Calculated properties

Crystal & Space group & Case & Method & Remark & Ionisation energy [eV] \\
\hline
In$_4$NP$_3$ & P3m1, No. 156 & (11$\bar{2}$0) facet, 10.0 Å slab & HISS & - & 5.81 \\
Tl$_4$InBr$_5$ & I4/m, No. 87 & (100) facet, 20.7 Å slab & DFT-PBEsol & - & 5.04 \\
RhPoBr & - & neutral Po vacancy in a sheet, 36-atom cell & DFT-PBEsol & doubtful & 4.78 \\
RhPCl$_2$ & - & Te at the P position in a sheet, sublattice concentration 1/9 & MS1 & doubtful & 5.72 \\
H$_2$P$_2$ZrO$_6$ & - & F at the O position in a sheet, sublattice concentration 1/18 & HISS & doubtful & 2.46 \\
LaPtBi & P6$_3$mc, No. 186 & (11$\bar{2}$0) facet, 9.4 Å slab & DFT-r2SCAN & - & 3.99 \\
Cd$_2$ZnSeTe$_2$ & I$\bar{4}$m2, No. 119 & (100) facet, 4.4 Å slab & DFT-HSE06 & - & 5.87 \\
In$_4$GaP$_3$As$_2$ & Imm2, No. 44 & (100) facet, 8.3 Å slab & HSEsol & - & 5.58 \\
RbLiGeF$_6$ & P312, No. 149 & (11$\bar{2}$0) facet, 5.2 Å slab & r2SCAN+D3(BJ) & - & 9.50 \\
CuAlTe$_2$ & - & sheet & r2SCAN+D3(BJ) & - & 4.71 \\
SrRhO$_6$At & P312, No. 149 & (11$\bar{2}$0) facet, 5.4 Å slab & SCAN+rVV10 & - & 5.56 \\
BNbO$_4$ & F$\bar{4}$3m, No. 216 & (110) facet, 13.4 Å slab & DFT (LDA) & - & 6.81 \\
CuCdAlTe3 & Cm & (010) surface, 4.3 Å film & SOGGA & - & 4.93 \\
Sc2Sb2STe5 & - & sheet & optB88-vdW & doubtful & 5.34 \\
Y2ScAlO6 & R-3 & (11-20) surface, 8.2 Å film & N12 & - & 5.84 \\
HgPo & P3$_1$21, No. 152 & (10$\bar{1}$0) facet, 5.3 Å slab & rev-vdW-DF2 & - & 4.69 \\
Gd2S3-type Sc$_2$O$_3$ & Pnma, No. 62 & (100) facet, 5.6 Å slab & DFT (LDA) & - & 6.90 \\
Zn5S2SeTe2 & R3m & (11-20) surface, 4.0 Å film & N12 & - & 5.57 \\
Ag$_2$HgGeTe$_4$ & I$\bar{4}$2m, No. 121 & (100) facet, 6.3 Å slab & DFT-PBEsol & - & 5.14 \\
Ac$_2$S$_2$Te & P$\bar{3}$m1, No. 164 & (10$\bar{1}$1) facet, 11.1 Å slab & HISS & - & 3.31 \\
AgPbAsS3 & P21/c & (001) surface, 3.6 Å film & TASK & - & 5.11 \\
Na$_3$GaI$_4$ & I4/mmm, No. 139 & (100) facet, 12.8 Å slab & DFT-r2SCAN & - & 5.08 \\
SnGeO$_3$ & R$\bar{3}$, No. 148 & sheet, 2L & rVV10 & - & 5.32 \\
LaVO$_4$ & I4$_1$/a, No. 88 & (001) facet, 5.9 Å slab & DFT-r2SCAN & - & 7.08 \\
Li2O & Fm-3m & (311) surface, 5.5 Å film & DFT-PBEsol & - & 3.65 \\
trigonal Li$_2$ZrF$_6$ & - & (11$\bar{2}$0) facet, 10.0 Å slab & HISS & - & 10.67 \\
VSn$_3$SSe$_7$ & Pm, No. 6 & sheet, 1-layer-thick film & r2SCAN+D3(BJ) & - & 5.93 \\
Ba$_2$HgSbBi & Cmc2$_1$, No. 36 & (100) facet, 7.4 Å slab & DFT-PBEsol & - & 3.64 \\
InGa$_2$Al$_3$P$_6$ & C2, No. 5 & (100) facet, 5.9 Å slab & r2SCAN+D4 & - & 5.83 \\
HgZnSe$_2$ & - & (100) film, ~11 Å thick ({10-10} of the parent hexagonal lattice), outermost Se replaced by Te & SCAN+rVV10 & - & 4.97 \\
ZrPt$_2$Se$_5$Te & Cm, No. 8 & sheet, 2L & HSE06+D3 & doubtful & 5.34 \\
CoCl$_3$ & - & sheet & DFT-PBEsol & - & 6.41 \\